DFT results

Compound  Space group  Method  Result
TlFePaO5  P-1  r²SCAN+U shifted to the HSE06 gap  refractive index at 589 nm for light polarized nearly perpendicular to the ab plane 2.05; refractive index at 589 nm for light polarized at 34° to b 2.58; 589 nm refractive index along an indicatrix axis inclined at 53° to a 2.92
C15H10N2O2S  Cc  r²SCAN+rVV10 shifted to the HSE06 gap  589 nm refractive index along an indicatrix axis inclined at 23° to a 1.73; real part of the refractive index for E ∥ b at 589 nm 1.84; refractive index at 589 nm at 43° to the c axis 2.03
LaVO2(IO3)4·H2O  P21  r²SCAN shifted to the HSE06 gap  refractive index at 589 nm for light polarized nearly perpendicular to the ab plane 1.99; 589 nm refractive index along an indicatrix axis inclined at 3° to a 2.06; real part of the refractive index for E ∥ b at 589 nm 2.08
Ag(AsF6)F  Imma  r²SCAN shifted to the HSE06 gap  refractive index n_a at 589 nm 2.15; real part of the refractive index for E ∥ b at 589 nm 1.46; c-axis refractive index at 589 nm 1.47
BaMo2O5(SeO3)2  Cmc21  r²SCAN shifted to the HSE06 gap  refractive index n_a at 589 nm 2.04; real part of the refractive index for E ∥ b at 589 nm 2.03; c-axis refractive index at 589 nm 2.08
K3Pm2DyTe6  C2/m  r²SCAN+rVV10 shifted to the HSE06 gap  refractive index along c* at a wavelength of 589 nm 2.60; real part of the refractive index for E ∥ b at 589 nm 2.94; refractive index n_a at 589 nm 2.94
Au2In2Se3S  C2  r²SCAN+rVV10 shifted to the HSE06 gap  589 nm refractive index along an indicatrix axis inclined at 8° to a 3.09; real part of the refractive index for E ∥ b at 589 nm 3.13; refractive index at 589 nm for light polarized nearly perpendicular to the ab plane 3.33
TlCa2PuBr8  P2/m  r²SCAN+rVV10 shifted to the HSE06 gap  refractive index at 589 nm at 8° to the c axis 1.83; refractive index at 589 nm nearly normal to the bc plane 1.85; real part of the refractive index for E ∥ b at 589 nm 1.86
Cs3Fe2Cl9  P-3m1  r²SCAN+U+rVV10 shifted to the HSE06 gap  n_o(589 nm) 2.02; c-axis refractive index at 589 nm 1.99
BaCaPtO3  C2/m  r²SCAN shifted to the HSE06 gap  c-axis refractive index at 589 nm 2.36; refractive index at 589 nm normal to the bc plane 2.41; real part of the refractive index for E ∥ b at 589 nm 2.59
Ba3Si2P4  C2/c  r²SCAN+rVV10 shifted to the HSE06 gap  refractive index at 589 nm nearly normal to the bc plane 3.33; real part of the refractive index for E ∥ b at 589 nm 3.41; refractive index at 589 nm at 4° to the c axis 3.42
C10H14MnN4O8  P-1  r²SCAN+rVV10 shifted to the HSE06 gap  refractive index at 589 nm for light polarized at 39° to b 1.48; 589 nm refractive index along an indicatrix axis inclined at 40° to a 1.80; refractive index at 589 nm at 39° to the c axis 1.84
Sr2ScCrO6  C2/m  r²SCAN+U shifted to the HSE06 gap  refractive index at 589 nm at 15° to the c axis 2.00; real part of the refractive index for E ∥ b at 589 nm 2.04; 589 nm refractive index along an indicatrix axis inclined at 51° to a 2.57
C14H18Cl2N2  C2  r²SCAN+rVV10 shifted to the HSE06 gap  refractive index at 589 nm for light polarized nearly perpendicular to the ab plane 1.69; real part of the refractive index for E ∥ b at 589 nm 1.81; 589 nm refractive index along an indicatrix axis inclined at 7° to a 1.91
MoBr3  P63/mcm  r²SCAN+U+rVV10 shifted to the HSE06 gap  n_o(589 nm) 2.23; c-axis refractive index at 589 nm 2.45
BaAg2SiTe2Se2  C2  r²SCAN+rVV10 shifted to the HSE06 gap  refractive index at 589 nm normal to the bc plane 2.89; real part of the refractive index for E ∥ b at 589 nm 3.12; c-axis refractive index at 589 nm 3.17